Computed values

When titanium aluminum nitride (Ti6AlN7) (C2/m) is calculated with GFN1-xTB (tight binding) (remark: without LO-TO splitting), the ω_max(Γ) is 474 cm^-1.

When HfZrO4 (P21/c) is calculated with GGA-PBEsol (remark: without LO-TO splitting), the ω_max(Γ) is 784 cm^-1.

When iron tantalum sulfide (FeTaS4) (P-6m2) (+3% biaxial strain in (0001), no Poisson relaxation) is calculated with PBE+D3(BJ), the N(E) within ~0.2 eV of E_F is 0.673 states/eV per atom, the degree of spin polarisation around E_F is -20.51 %, the max. atomic spin moment m_s is 1.650 μ_B, the E(ε) − E(0) is 19.75 meV per atom and the direction-averaged in-plane stress σ_ip (positive for tension) is 5.752 GPa.

When Pd3Ca2Ba2HgO8 (P4/mmm) is calculated with LAK (remark: doubtful), the N(E) within ~0.4 eV of E_F is 0.173 states/eV per atom.